Calculated properties

Mg3Cd3S5Se [P3m1, #156] by PET-OMAD-S (machine-learned potential) => lowest zone-centre optic mode frequency (negative when imaginary) 46.37 cm-1
HfGeSi4Sb8 [I-4, #82] by MACE-MPA-0 (machine-learned potential) => lowest zone-centre optic mode frequency (negative when imaginary) -29.64 cm-1